r²SCAN run on Cd4As2S (11-20) surface in P3m1, trigonal, 4.4 Å thick layer finished: calculated smallest direct gap = 2.106 eV